First-principles data

We ran DFT (PBEsol) on neutral antisite Fe on the Ga sublattice (Fe_Ga) in FeCoNiGa intermetallic in I-4m2 (calculated in a cell of 32 atoms) and found that its density of states within about 0.4 eV of the Fermi energy is 0.714 states/eV per atom, its spin polarisation of the electronic states near the Fermi level is -40.97 %, its total spin magnetic moment of the cell is 34.84 Bohr magnetons and its maximum site-projected spin moment is 2.692 Bohr magnetons. When a neutral Se-on-Sc antisite (site 1 of 2) in Sc6Sb3AsSe2 in C2/m (36-atom cell) is calculated with MGGAC, the density of states within about 0.4 eV of the Fermi energy is 0.365 states/eV per atom. When a C-on-Si substitution (C_Si) in Zr2MoSi2 (zirconium molybdenum silicide) in P4/mbm (1 in every 12 substituted) is calculated with DFT (PBEsol), the density of states within about 0.4 eV of the Fermi energy is 0.397 states/eV per atom. We ran r2SCAN meta-GGA on Co2AlGe2 (cobalt aluminum germanide) in C2/m and found that its density of states within about 0.4 eV of the Fermi energy is 0.420 states/eV per atom. When a neutral vacancy on the Pd sublattice (V_Pd) (next to 2 Si) in Pd5Si (palladium silicide) in Cmcm (calculated in a cell of 36 atoms) is calculated with HSE06 hybrid DFT, the density of states within about 0.4 eV of the Fermi energy is 0.457 states/eV per atom. When a neutral vacancy on the Rh sublattice (V_Rh) (site 3 of 3) in Mo3Rh5 intermetallic in Amm2 (calculated in a cell of 32 atoms) is calculated with HSE06 hybrid DFT, the density of states within about 0.4 eV of the Fermi energy is 0.609 states/eV per atom. We ran DFT (PBEsol) on Sn2Si2CGe3 in Cmm2 and found that its density of states within about 0.4 eV of the Fermi energy is 0.062 states/eV per atom, its modulus of rigidity (Hill average) is 50.33 GPa, its polycrystalline Young's modulus (Hill) is 124.5 GPa, its Poisson's ratio (Voigt–Reuss–Hill average) is 0.237 and its H_V (empirical estimate) is 7.600 GPa. We ran HSE06 hybrid DFT on a C-on-N substitution (C_N) (site 2 of 2) in Hf5N4 (hafnium nitride) in R-3m (1 in every 16 substituted) and found that its density of states within about 0.4 eV of the Fermi energy is 0.340 states/eV per atom. When RhPd7 intermetallic in Fm-3m is calculated with r2SCAN meta-GGA, the density of states within about 0.4 eV of the Fermi energy is 1.648 states/eV per atom. When SrPd4In in F-43m is calculated with HSE06 hybrid DFT, the density of states within about 0.4 eV of the Fermi energy is 0.338 states/eV per atom, the modulus of rigidity (Hill average) is 19.02 GPa, the polycrystalline Young's modulus (Hill) is 53.65 GPa, the elastic constant C11 is 134.0 GPa, the elastic constant C12 is 83.30 GPa and the elastic constant C44 is 15.67 GPa. We ran r2SCAN meta-GGA on YPtAl in Pnma and found that its density of states within about 0.4 eV of the Fermi energy is 0.508 states/eV per atom. When Nb2CuC in P63/mmc is calculated with HSE12, the density of states within about 0.4 eV of the Fermi energy is 0.466 states/eV per atom. When a neutral interstitial H atom (H_i) in LaPdAgSn2 intermetallic in P4/nmm (calculated in a cell of 30 atoms) is calculated with MGGAC, the density of states within about 0.4 eV of the Fermi energy is 0.382 states/eV per atom. We ran r2SCAN meta-GGA on Ti3Co5B2 (titanium cobalt boride) in P4/mbm and found that its density of states within about 0.4 eV of the Fermi energy is 0.597 states/eV per atom. We ran r2SCAN meta-GGA on neutral antisite Mg on the Zr sublattice (Mg_Zr) (12-fold site) in MgZr6N (magnesium zirconium nitride) in P-1 (calculated in a cell of 24 atoms) and found that its density of states within about 0.4 eV of the Fermi energy is 0.882 states/eV per atom. We ran r2SCAN meta-GGA on Mn substituting for Co in SrIrCoSi2 in I-4m2 (1 in 5) and found that its density of states within about 0.4 eV of the Fermi energy is 0.376 states/eV per atom, its spin polarisation of the electronic states near the Fermi level is -10.87 %, its total spin magnetic moment of the cell is 2.057 Bohr magnetons and its maximum site-projected spin moment is 3.155 Bohr magnetons. We ran r2SCAN meta-GGA on Mn2FePtNi4 intermetallic in Cmmm and found that its density of states within about 0.4 eV of the Fermi energy is 0.518 states/eV per atom, its spin polarisation of the electronic states near the Fermi level is -35.99 %, its modulus of rigidity (Hill average) is 83.14 GPa, its polycrystalline Young's modulus (Hill) is 216.9 GPa, its maximum site-projected spin moment is 3.750 Bohr magnetons and its ΔH_mix relative to Mn3PtNi4 (Cmmm) and Fe3PtNi4 (Cmmm) is 5.608 meV atom⁻¹. We ran HSE06 hybrid DFT on a S-on-Sb substitution (S_Sb) in Au2Ca2PSb in P3m1 (1 in every 9 substituted) and found that its density of states within about 0.4 eV of the Fermi energy is 0.217 states/eV per atom. We ran DFT (PBEsol) on a neutral Ti interstitial in ZrTiCSe in P63mc (32-atom cell) and found that its density of states within about 0.4 eV of the Fermi energy is 0.395 states/eV per atom. When neutral antisite Zr on the Y sublattice (Zr_Y) in Y2ZrZn3 intermetallic in P-3m1 (calculated in a cell of 36 atoms) is calculated with HSE06 hybrid DFT, the density of states within about 0.4 eV of the Fermi energy is 0.666 states/eV per atom. When a neutral vacancy on the Pt sublattice (V_Pt) (site 3 of 4) in Zr2FePt9 intermetallic in P4/mmm (calculated in a cell of 24 atoms) is calculated with DFT (PBEsol) (remark: not the ground state), the density of states within about 0.4 eV of the Fermi energy is 0.639 states/eV per atom, the spin polarisation of the electronic states near the Fermi level is -27.39 %, the total spin magnetic moment of the cell is 9.701 Bohr magnetons and the maximum site-projected spin moment is 3.442 Bohr magnetons. When Ta15Nb in Cmmm is calculated with optB88-vdW, the density of states within about 0.4 eV of the Fermi energy is 1.370 states/eV per atom. We ran TM on a W-on-Ta substitution (W_Ta) in Ta4FeP (tantalum iron phosphide) in P4/mcc (1 in every 16 substituted) and found that its density of states within about 0.4 eV of the Fermi energy is 0.784 states/eV per atom. When a N-on-O substitution (N_O) (next to 1 Ir and 1 W) in IrWO5 (iridium tungsten oxide) in Pm (1 in every 20 substituted) is calculated with DFT (PBEsol) (remark: doubtful: it relaxed to a cell whose proportions differ from the given one's by over 8%), the density of states within about 0.4 eV of the Fermi energy is 0.254 states/eV per atom.